First-principles data

F6MgV2 (space group P2, #3) by DFT (PBE) → density ρ 3.68 g/cm³, energy above the lowest-energy combination of other phases 90 meV per atom, E_coh 4.92 eV/atom
BiCsLi2 (space group R-3m, #166) by r2SCAN meta-GGA → density ρ 4.29 g/cm³, energy above the lowest-energy combination of other phases -20 meV per atom, E_coh 2.15 eV/atom